DFT (PBE) run on trigonal PtKS6I (P-31m) (remark: doubtful: it includes the strain energy of another functional's geometry) finished: heat of formation = 0.1 eV per atom
rVV10 run on GaB3N2P2 (Pmm2) finished: heat of formation = -0.1 eV per atom
DFT (PBEsol) run on orthorhombic GeSc2Te4 (Cccm) finished: heat of formation = -0.8 eV per atom
DFT-LDA run on trigonal ordered NaGaSe1.5Te0.5 (P3m1) finished: heat of formation = -0.6 eV per atom
DFT-LDA run on Sr2ScNbO6 (Amm2) finished: heat of formation = -3.5 eV per atom
r2SCAN meta-GGA run on rhombohedral GeSb2Se4 (R-3m) finished: heat of formation = 0.0 eV per atom
MACE-MPA-0 (machine-learned potential) run on tetragonal Ga6La (P4/nbm) finished: heat of formation = -0.4 eV per atom
DFT (PBEsol) run on cubic GaAg2Tb (Fm-3m) finished: heat of formation = -0.3 eV per atom
LAK run on tetragonal NbPb2ScO6 (P4/mmm) (remark: doubtful: it includes the strain energy of another functional's geometry) finished: heat of formation = -2.5 eV per atom
AM05 run on tetragonal PbInTe2 (P4/mmm) finished: heat of formation = -0.3 eV per atom
DFT (PBE) run on La2Fe3AuSi4 (P-4m2) (remark: not the ground state; doubtful: it includes the strain energy of another functional's geometry) finished: heat of formation = -0.6 eV per atom
DFT (PBEsol) run on PbSrPt2O6 (P-6m2) finished: heat of formation = -1.1 eV per atom
DFT (PBEsol) run on monoclinic GeHf2N4 (P21/m) (remark: doubtful: it includes the strain energy of another functional's geometry) finished: heat of formation = -1.0 eV per atom
DFT (PBE) run on ScIn2AlN4 (Cm) finished: heat of formation = -0.7 eV per atom
SevenNet-0 (machine-learned potential) run on monoclinic Cu2NiPt (C2/m) finished: heat of formation = -0.1 eV per atom
r2SCAN meta-GGA run on CuBi (R-3m) finished: heat of formation = 0.3 eV per atom